With PBEsol, we obtain for orthorhombic Cs2ZnI3Cl (Immm) a transverse speed of sound in a polycrystal of 1.019 km/s and an elastic Debye temperature of 100.5 K.
Calculations on tetragonal In2BiP (indium bismuth phosphide) (P-4m2) with r2SCAN yield a transverse speed of sound in a polycrystal of 1.893 km/s and an elastic Debye temperature of 199.0 K.
With PBEsol, we obtain for orthorhombic BaAg2SiS4 (I222) a transverse speed of sound in a polycrystal of 1.987 km/s and an elastic Debye temperature of 236.1 K.
Calculations on orthorhombic Y2InSbO7 (Ama2) with PBEsol yield a transverse speed of sound in a polycrystal of 3.609 km/s and an elastic Debye temperature of 512.4 K.
With r2SCAN, we obtain for orthorhombic ScPb2NbO6 (scandium lead niobium oxide) (Amm2) a transverse speed of sound in a polycrystal of 2.562 km/s and an elastic Debye temperature of 353.3 K.
Calculations on orthorhombic Cd3ZnTe3S (Pmm2) with MACE-MPA-0 (machine-learned potential) yield a transverse speed of sound in a polycrystal of 1.694 km/s and an elastic Debye temperature of 178.0 K.
With r2SCAN, we obtain for GeSi5 (P2/m) a transverse speed of sound in a polycrystal of 4.849 km/s and an elastic Debye temperature of 582.8 K.
Calculations on tetragonal BaMnSb (barium manganese antimonide) (P4/nmm) with r2SCAN (remark: not the ground state) yield a transverse speed of sound in a polycrystal of 1.859 km/s and an elastic Debye temperature of 198.1 K.
Calculations on cubic Al4P3N (Pm-3m) with PBEsol yield a transverse speed of sound in a polycrystal of 4.816 km/s and an elastic Debye temperature of 656.9 K.
With PBEsol, we obtain for orthorhombic Mg3HfZr2Ir3In3 (Imm2) a transverse speed of sound in a polycrystal of 2.216 km/s and an elastic Debye temperature of 284.9 K.
With PBEsol, we obtain for triclinic SiGe3N4O2 (P1) a transverse speed of sound in a polycrystal of 4.017 km/s and an elastic Debye temperature of 556.4 K.
Calculations on tetragonal Sc-Co-Ga compound Sc3Co2Ga (P4/mmm) with HSE06 yield a transverse speed of sound in a polycrystal of 3.709 km/s and an elastic Debye temperature of 470.2 K.
Calculations on triclinic Y4Se5S (P-1) with PET-OMat-S (machine-learned potential) yield a transverse speed of sound in a polycrystal of 2.461 km/s and an elastic Debye temperature of 266.4 K.
Calculations on B5P2As2Sb (Imm2) with PBEsol yield a transverse speed of sound in a polycrystal of 5.181 km/s and an elastic Debye temperature of 712.0 K.
Calculations on tetragonal Mg2SiGeAs4 (I-4) with MACE-MPA-0 (machine-learned potential) yield a transverse speed of sound in a polycrystal of 2.425 km/s and an elastic Debye temperature of 278.1 K.
With HSE06, we obtain for CsSnH (Ama2) a transverse speed of sound in a polycrystal of 1.237 km/s and an elastic Debye temperature of 125.9 K.
With PBEsol, we obtain for orthorhombic GaSc2AlN4 (gallium scandium aluminum nitride) (Pmmm) a transverse speed of sound in a polycrystal of 5.621 km/s and an elastic Debye temperature of 853.9 K.
With PBEsol, we obtain for orthorhombic Rb2GeClBr3 (Immm) a transverse speed of sound in a polycrystal of 1.527 km/s and an elastic Debye temperature of 156.9 K.
Calculations on tetragonal Ti4Cr4C3N (I4mm) with MACE-MPA-0 (machine-learned potential) yield a transverse speed of sound in a polycrystal of 5.110 km/s and an elastic Debye temperature of 764.1 K.
With PBEsol, we obtain for tetragonal ZnCd4In2S8 (zinc cadmium indium sulfide) (I-4m2) a transverse speed of sound in a polycrystal of 2.013 km/s and an elastic Debye temperature of 232.9 K.
With PBEsol, we obtain for orthorhombic MgCd3SeTe3 (Pmm2) a transverse speed of sound in a polycrystal of 1.617 km/s and an elastic Debye temperature of 170.2 K.
Calculations on monoclinic Ca4P2IBr (P2/m) with PBEsol yield a transverse speed of sound in a polycrystal of 2.660 km/s and an elastic Debye temperature of 290.9 K.
With PET-OMat-S+D3(BJ) (machine-learned potential), we obtain for orthorhombic Li3Zr3PdPt2Ga3 (Imm2) a transverse speed of sound in a polycrystal of 2.721 km/s and an elastic Debye temperature of 363.7 K.
Calculations on monoclinic SrCa3O8 (strontium calcium oxide) (P2) with SevenNet-0 (machine-learned potential) yield a transverse speed of sound in a polycrystal of 3.250 km/s and an elastic Debye temperature of 453.6 K.
Calculations on CsRbNaP (P63mc) with SevenNet-l3i5 (machine-learned potential) yield a transverse speed of sound in a polycrystal of 1.625 km/s and an elastic Debye temperature of 161.6 K.
Calculations on orthorhombic Hf-Ti-Zr-Ag compound Hf2TiZr6Ag3 (Cmmm) with PET-MAD-S 1.6 (machine-learned potential) yield a transverse speed of sound in a polycrystal of 1.950 km/s and an elastic Debye temperature of 235.6 K.
Calculations on orthorhombic KTlCu2Br4 (potassium thallium copper bromide) (I222) with HSE06 yield a transverse speed of sound in a polycrystal of 0.979 km/s and an elastic Debye temperature of 101.9 K.
Calculations on monoclinic B2Al2PSb2As (C2) with PBEsol yield a transverse speed of sound in a polycrystal of 3.433 km/s and an elastic Debye temperature of 420.3 K.
Calculations on orthorhombic Nb-Mo-In compound Nb2MoIn9 (Fmmm) with PET-OMat-S (machine-learned potential) yield a transverse speed of sound in a polycrystal of 1.977 km/s and an elastic Debye temperature of 238.3 K.
Calculations on monoclinic CuHg2AlSe3S (Cm) with PET-OMAD-S (machine-learned potential) yield a transverse speed of sound in a polycrystal of 1.712 km/s and an elastic Debye temperature of 199.2 K.
With r2SCAN, we obtain for orthorhombic TiSn3O8 (titanium tin oxide) (C222) a transverse speed of sound in a polycrystal of 3.125 km/s and an elastic Debye temperature of 443.4 K.
Calculations on monoclinic KNaIn2IBr3 (Pm) with PET-OMAD-S (machine-learned potential) yield a transverse speed of sound in a polycrystal of 1.263 km/s and an elastic Debye temperature of 129.9 K.